Crystal & Space group & Case & Functional & Remark & Result \\
\hline
osmium monosilicide (OsSi) & Pm$\bar{3}$m & Cl substituting for Os in an off-center position & PBEsol + defect scattering theory & not checked against measurements; spin-orbit coupling would change it & Δρ$_0$/c in the dilute limit 23.9 μΩ cm per at.% \\
LaSi2 & I41/amd & interstitial Cl & PBEsol + defect scattering theory & not checked against measurements & average residual resistivity per at.% over crystal directions, dilute limit 20.6 μΩ cm per at.% \\
Al$_6$Re & Cmcm & vacancy on the Al sublattice, Al at the 8f position & PBEsol + defect scattering theory & not checked against measurements; only the initial slope, as a whole at.% may add far less; may not be converged with the cell's size & average residual resistivity per at.% over crystal directions, dilute limit 38.0 μΩ cm per at.% \\
Ru2Al3 & I4/mmm & Si on Al's site, the 2a Al site & RPBE + defect scattering theory & not checked against measurements & average residual resistivity per at.% over crystal directions, dilute limit 1.98 μΩ cm per at.% \\